Computed values

At the r2SCAN+U level, CaLaTi<sub>2</sub>O<sub>6</sub> (No. 3) shows a NN Ti–O separation of 1.95 Å, a NN Ca–O separation of 2.37 Å and a NN La–O separation of 2.38 Å.

At the r2SCAN+U level, CuHfF<sub>6</sub> (No. 12) shows a NN Cu–F separation of 1.90 Å and a NN Hf–F separation of 1.99 Å.

According to r²SCAN, Ca<sub>2</sub>ZnPb (No. 225) has a NN Ca–Pb separation of 3.28 Å and a NN Ca–Zn separation of 3.28 Å.

According to r²SCAN, CaIrN (No. 131) has a NN Ir–N separation of 1.86 Å and a NN Ca–N separation of 2.59 Å.

According to r²SCAN, Ti<sub>5</sub>Ta (No. 189) has a NN Ti–Ta separation of 2.89 Å and a shortest Ti–Ti distance of 2.90 Å.

At the r²SCAN level, Ca<sub>4</sub>AgCd<sub>3</sub> (No. 166) shows a NN Ca–Ag separation of 3.22 Å and a NN Ca–Cd separation of 3.24 Å.

According to r2SCAN+rVV10, diboron tetrachloride (No. 61) has a shortest B–B distance of 1.70 Å and a NN B–Cl separation of 1.74 Å.

At the r²SCAN level, Sr<sub>5</sub>Ru<sub>2</sub>N<sub>6</sub> (No. 15) shows a NN Ru–N separation of 1.83 Å and a NN Sr–N separation of 2.52 Å.

According to r²SCAN, NiPdPtGa (Pmmm) has a NN Ni–Pd separation of 2.64 Å and a NN Pt–Ga separation of 2.64 Å.

At the r2SCAN+rVV10 level, molybdenum trioxide (No. 7) shows a NN Mo–O separation of 1.75 Å.

According to r²SCAN, Mg3Ag12Zn (P4/mmm) has a shortest Ag–Ag distance of 2.85 Å, a NN Ag–Zn separation of 2.85 Å and a NN Mg–Ag separation of 2.90 Å.

At the r2SCAN+rVV10 level, Rb<sub>2</sub>P<sub>3</sub> (No. 69) shows a shortest P–P distance of 2.15 Å and a NN Rb–P separation of 3.44 Å.

According to r2SCAN+rVV10, NaTl<sub>2</sub>NpCl<sub>8</sub> (No. 10) has a NN Np–Cl separation of 2.59 Å, a NN Na–Cl separation of 2.74 Å and a NN Tl–Cl separation of 2.80 Å.

According to r2SCAN+rVV10, Rb2Tl2S3 (C2/m) has a NN Tl–S separation of 2.66 Å and a NN Rb–S separation of 3.28 Å.

According to r²SCAN, Ag<sub>3</sub>Al (No. 59) has a NN Ag–Al separation of 2.83 Å and a shortest Ag–Ag distance of 2.84 Å.

According to r2SCAN+rVV10, CsAgPaS<sub>3</sub> (No. 63) has a NN Ag–S separation of 2.49 Å, a NN Pa–S separation of 2.77 Å and a NN Cs–S separation of 3.49 Å.

According to r²SCAN, Li<sub>3</sub>Dy<sub>2</sub>ErS<sub>6</sub> (No. 12) has a NN Er–S separation of 2.71 Å, a NN Li–S separation of 2.71 Å and a NN Dy–S separation of 2.73 Å.

At the r²SCAN level, SnGeP2 (Ima2) shows a NN Ge–P separation of 2.40 Å and a NN Sn–P separation of 2.58 Å.

According to r2SCAN+rVV10, C<sub>12</sub>H<sub>12</sub>N<sub>4</sub> (No. 15) has a NN H–N separation of 1.01 Å, a NN C–H separation of 1.08 Å, a shortest N–N distance of 1.27 Å and a NN C–N separation of 1.36 Å.

According to r²SCAN, CaPd<sub>3</sub>Ge<sub>2</sub> (No. 12) has a NN Pd–Ge separation of 2.44 Å, a NN Ca–Ge separation of 3.08 Å and a NN Ca–Pd separation of 3.12 Å.

According to r²SCAN, Y2NiRh4B4 (Fmmm) has a NN Ni–B separation of 2.03 Å, a NN Rh–B separation of 2.12 Å and a NN Y–B separation of 2.90 Å.

At the r²SCAN level, Zr<sub>2</sub>Se (No. 129) shows a NN Zr–Se separation of 2.77 Å.

At the r²SCAN level, Y<sub>3</sub>Cu (No. 123) shows a NN Y–Cu separation of 3.00 Å and a shortest Y–Y distance of 3.39 Å.

According to r2SCAN+U, NaCeO<sub>2</sub> (No. 141) has a NN Ce–O separation of 2.41 Å and a NN Na–O separation of 2.41 Å.